First-principles data

Crystal & Space group & Method & Result \\
\hline
MnTeSe$_4$ & P2/m & r2SCAN+rVV10 & resistivity times mean free path along worst axis 70.0 ×10⁻¹⁶ Ω m²; spin polarisation of current 84 % \\
CaY$_3$Ru$_2$ & P4/mmm & r2SCAN & absorption of a small sphere in water (400 to 700 nm) 23 μm²/μm³; absorption of a small sphere in water (700 to 1350 nm) 6.8 μm²/μm³ \\